1. gaseous CrI⁻, septet, anion of: chromium monoiodide: ωB97X-D3(BJ) (remark: a ground state's spin is unsure) zero-point energy 0.010 eV, harmonic wavenumber 156 cm-1
2. 6-atom Pt cluster on the bare α-Al2O3(0001) surface, lowest flat-lying form: r²SCAN+rVV10 (remark: the flat form may be barely stable, or a saddle; the flat form isn't level) shortest Pt-Pt distance within the cluster 2.49 Å, shortest distance to a surface O atom 2.11 Å, net Bader charge on the cluster -0.71 e, net Hirshfeld spin moment on the cluster 1.8 μB, adhesion energy against the free cluster frozen in this shape (positive if bound) 8.04 eV
3. gaseous Rh(EtCp)(cod), cod: 1,5-cyclooctadiene: PBE0-D3(BJ) shortest Rh-C distance (centre to ligand) 2.096 Å, longest Rh-C distance (centre to ligand) 2.283 Å, intrinsic atomic orbital charge on the central Rh 0.72 e, Bader charge on the central Rh 0.48 e
4. SiO2 on Si(110), Si atom (bonded to 1 H at 1.59 Å and 3 Si at 2.34 to 2.35 Å; bonded to the added H; 8.7 Å into the Si from the interface) at interstitial H (charge +1; 7.6 Å into the Si from the interface) in a stack: HSE06 ΔSCF (remark: atoms' shifts narrowly missed their lab check; one small model of the interface; the frozen core made Si's shifts 12% too large in test molecules) core-level Si 2p binding-energy shift (relative to the mean line inside the Si without the defect) 1.15 eV
5. amorphous InGaZnO4 with a low mass density of 5.53 g cm⁻³, O atom (neighbours Zn at 2.01 Å (which has 4 O), Zn at 2.10 Å (4 O), In at 2.13 Å (4 O), In at 2.28 Å (6 O); 2.85 Å from the defect) at an O vacancy (charge 0; the missing O was bonded to 1 In, 1 Ga and 2 Zn; nearest metals Ga at 1.6 Å, Zn at 1.8 Å, In at 2.2 Å, Zn at 2.6 Å and Ga at 3.5 Å): DFT (r2SCAN) (remark: such values missed their lab check; a learned potential made the glass) quadrupole coupling C_Q of ¹⁷O 2.31 MHz, field-gradient asymmetry η 0.47
6. gaseous Mo(iPrCp)⁺, triplet, rearranged, cation of: (isopropylcyclopentadienyl)molybdenum: ωB97X-D3(BJ) zero-point energy 4.600 eV
7. β-Si3N4(0001) terminated with 6.0 NH2/nm² and 6.0 NH/nm², etch step (*N)2SiF2 + H2(g) → (*N)SiHF2 + *NH (H2 breaking the Si-N back bond; once the site has reacted with 1 HF; the site also has a dative bond to *NH2), 1.50 nm² cell: rev-vdW-DF2//r²SCAN+rVV10 (remark: not checked against measurements) adsorption energy before reaction (negative if bound) -0.09 eV
8. gaseous SiF(NH3), name: amminefluorosilicon: B2GP-PLYP-D3(BJ)//ωB97X-D3(BJ) (remark: not checked against measurements) vertical ionization energy 6.04 eV, adiabatic ionization energy 5.91 eV, adiabatic electron affinity (the anion is in loosely held pieces) 0.25 eV, anion vertical detachment energy (the anion is in loosely held pieces) 1.11 eV
9. an isolated pair of neutral Be and Sr atoms, lowest electronic state found, relative to the separate atoms: scalar-relativistic r²SCAN (remark: not checked against measurements) interaction energy (1.4 Å apart) 9.844 eV, interaction energy (1.5 Å apart) 7.294 eV, interaction energy (1.6 Å apart) 5.532 eV, interaction energy (1.8 Å apart) 3.293 eV, interaction energy (2 Å apart) 1.978 eV, interaction energy (2.2 Å apart) 1.238 eV
10. substoichiometric polar Pca2_1 HfO2 with uncompensated oxygen vacancies occupying 6.25% of the O sublattice, stress-free, Hf32O60 cell, uniform polarization reversal with oxygen crossing the cation planes, through Pbcm: HSE06 on r²SCAN+rVV10 geometries (remark: not checked against measurements) switching barrier 153.5 meV per formula unit
11. gaseous RuF(NH2), name: amidofluororuthenium: ωB97M-V//ωB97X-D3(BJ) (remark: not checked against measurements) adiabatic ionization energy 8.71 eV, vertical electron affinity 1.51 eV, adiabatic electron affinity 1.61 eV, anion vertical detachment energy 1.73 eV
12. layered hexagonal (held flat) AlN with Sc on 50% of the cation sites, with the dopants filling adjacent basal planes in turn, stress-free, Al24Sc24N48 cell: r²SCAN+rVV10 effective coordination number of Sc 4.7, mean bond length of Sc 2.095 Å, effective coordination number of Al 4.9, mean bond length of Al 2.031 Å, effective coordination number of N 4.8, mean bond length of N 2.060 Å